Simulation summary

[vdW-DF-cx] Ga2TeSe (P3m1), ordered P3m1 structure with 0% unlike-atom pairs (remark: doubtful: it includes the strain energy of another functional's geometry): relative energy vs. the P-6m2 ordering with 33% heteroatomic pairs = 0.178 meV/atom